The (10-10) surface of SnGe (P63mc) (11.2 Å film, hydrogen-capped) was studied in r2SCAN, where its distance between the slab's top and bottom atomic planes, not counting H equals 8.632 Å and its minimum pair distance r$_{min}$ (H atoms omitted) equals 2.632 Å.

Within r2SCAN, monoclinic GeSiSn$_{2}$ (001) (P2$_{1}$/m, no. 11) (H-terminated 14.0 Å slab) is found to have a distance between the slab's top and bottom atomic planes, not counting H of 11.32 Å and a minimum pair distance r$_{min}$ (H atoms omitted) of 2.389 Å.